Calculated properties

β-Si3N4 in P63/m, C on Si's site next to a vacancy of Si, charge 0, spin 1, about C1 symmetry, nucleus: N with 1 N at 1.37 Å and 2 Si at 1.84 to 1.85 Å, 3.71 Å from the atom with the most spin
functional: DD-PBE0 on HSE06 geometries
remark: the ground state is unsure
isotropic ¹⁴N hyperfine coupling a: 15.5 MHz
axial ¹⁴N hyperfine coupling b (A∥ = a + 2b): 11.2 MHz
quadrupole coupling eQVzz/h of ¹⁴N: 3.79 MHz
net spin on the atom (in its Voronoi cell): 0.410 electrons